Simulation summary

Task: estimate the r2SCAN meta-GGA result for the (112) surface of TbBS3 in Pna21.
Answer: surface energy per unit area 0.56 J m-2

Task: estimate the r2SCAN meta-GGA result for CsThAu₄ in R3m, #160.
Answer: net magnetic moment μ 0.00 μ_B/atom

Q: What does r2SCAN+rVV10 give for the YHfPt₂(001) surface in Pmmn, #59?
A: The vacuum work function is 3.19 eV.

Task: estimate the r2SCAN meta-GGA result for ZrPtGe in F-43m, #216.
Answer: density 10.15 g/cc, E_hull (compound itself excluded from the hull) -222 meV/atom and energy of cohesion 6.21 eV per atom

Q: What does PBE surface energies in the Wulff construction give for TaMo (B2) at Mo richness 0.8?
A: The area fraction of {100} facets is 6.85 %.

Q: What does r2SCAN+rVV10 give for the RhSbF₈(001) surface in P-1, #2?
A: The VBM depth below vacuum is 9.04 eV.

Task: estimate the HSE06 hybrid DFT result for ThSnF₈ in Pmm2, #25.
Answer: calculated Eg (direct) 5.53 eV

Task: estimate the DFT (PBE) result for CsTh2Pa2As5 in R-3m.
Answer: V/N 29.2 Å3/atom

Task: estimate the r2SCAN meta-GGA result for Ni7AlSb2 in C2/m.
Answer: calculated E_gap 0.00 eV

Q: What does r2SCAN meta-GGA give for TiNiPt₂ in I4/mmm, #139?
A: The V/N is 14.0 Å3/atom.

Task: estimate the HSE06 hybrid DFT result for Ca₂Mg₃ZnN₄ in P-3m1, #164.
Answer: calculated E_gap 2.88 eV

Task: estimate the LDA result for (2/3 CH₃ + 1/3 SiH₃)/Si(111) (ε = −1.6%).
Answer: reaction energy for surface grafting 0.137 eV per site and ionisation potential 4.18 eV

Task: estimate the r2SCAN+rVV10 result for LiPtInSn in F-43m, #216.
Answer: formation energy from the elements -0.47 eV per atom

Task: estimate the r2SCAN meta-GGA result for Y3Pd13Sb2 in P4/mmm.
Answer: density 9.80 g/cc, E_hull (compound itself excluded from the hull) -6 meV/atom, energy of cohesion 4.69 eV per atom and electronic density of states at the Fermi level N(EF) 0.24 per eV per atom

Task: estimate the HSE06 hybrid DFT result for Li5SiN3 in C2/m.
Answer: calculated Eg (direct) 3.61 eV

Q: What does DFT (PBE) give for LiIrGa2 in Fm-3m?
A: The formation energy from the elements is -0.48 eV per atom.

Q: What does PBEsol give for HfO2: monoclinic HfO2 with 1 N, 1 Si and 1 H added, and 1 O removed, in charge state +2, structure f1382e?
A: The energy change from the start is -0.67 eV.

Task: estimate the DFT (PBE) result for the hexagonal PtSn(11-20) surface.
Answer: vacuum work function 4.53 eV

Q: What does r2SCAN meta-GGA give for Nb₂Pb₂C in P-3m1, #164?
A: The density is 9.86 g/cc, the energy of cohesion is 5.47 eV per atom and the electronic density of states at the Fermi level N(EF) is 0.527 per eV per atom.

Task: estimate the r2SCAN meta-GGA result for triclinic Mg₂B₂O₅.
Answer: self-trapping energy of the hole polaron 1.12 eV and position of the hole polaron level relative to the valence band edge 2.52 eV

Q: What does HSE (33% exact exchange) defect energies in mass action give for SnO, doped with 10^18.75 cm⁻³ Tl, grown at 300 °C with anion share 1?
A: The log10 hole carrier concentration (cm-3) is 18.63, the log₁₀ of the concentration of compensating charges in cm⁻³ is 12.2, the log10 of the solubility limit in cm⁻³ is 17.73 and the chemical potential excess over saturation is 0.173 eV.

Q: What does r2SCAN+rVV10 give for MgSb₂F₁₂ in R-3, #148?
A: The formation energy from the elements is -2.79 eV per atom.

Q: What does HSE06+D3 give for ZrNBr in Pmmn?
A: The net magnetic moment μ is 0.00 μ_B/atom.

Q: What does PBE (five facets) give for ScOs (B₂) at osmium richness 0.2?
A: The area fraction of {100} facets is 100 %, the mean work function is 2.84 eV and the avg. surface stress is -0.195 N/m.

Q: What does r2SCAN+rVV10 give for the (112) surface of Cs2YbI2Br2 in I4/mmm (remark: may be polar)?
A: The surface energy per unit area is 0.39 J m-2.

Task: estimate the r2SCAN+rVV10 result for Ra₂ZnAs₂ in Ibam, #72.
Answer: density 6.85 g/cc, E_hull (compound itself excluded from the hull) -56 meV/atom and energy of cohesion 3.28 eV per atom

Q: What does r2SCAN+rVV10 give for Pb₂(HF₂)(PF₆)F₂ in P-1, #2?
A: The position of the hole polaron level relative to the valence band edge is 2.94 eV and the self-trapping energy of the hole polaron is 1.19 eV.

Q: What does DFT (PBEsol) give for defect chalcopyrite ZnAl₂Te₄?
A: The net magnetic moment μ is 0.00 μ_B/atom.

Q: What does RPBE give for WMo₇N₁₂ in Cm, #8 (compare: mixture)?
A: The RPBE equilibrium volume is 10.25 Å3/atom and the RPBE enthalpy of formation ΔHf at 0 K is -0.198 eV per atom.

Task: estimate the HSE06 hybrid DFT result for BaCu4Se3 in P4/mmm.
Answer: calculated E_gap 0.89 eV

Q: What does r2SCAN meta-GGA give for InAl3N4 in Pm?
A: The density is 4.51 g/cc and the energy of cohesion is 5.22 eV per atom.

Task: estimate the r2SCAN meta-GGA result for HfNF in R-3m, #166.
Answer: density 10.17 g/cc, E_hull (compound itself excluded from the hull) 51 meV/atom and energy of cohesion 6.81 eV per atom